According to r2SCAN+rVV10, trimethylgallium adsorbed on clean Mo(110) (1.12 nm² cell) (remark: a lower, reacted state exists) has a shortest distance from the molecule's Ga to the surface's Mo of 2.72 Å, a shortest distance from the molecule's C to the surface's Mo of 2.58 Å, an elongation of the molecule's most stretched Ga-C bond on adsorption of 4 % and a net Bader charge of the adsorbed molecule of -0.54 e.